Simulation summary

With r²SCAN+rVV10 with HSE06 band edges, we obtain for a TlBr(110)/CeO2(110) stack, fit 2 a VBO (TlBr − CeO2) of 1.63 eV and a CBO (TlBr − CeO2) of 0.00297 eV.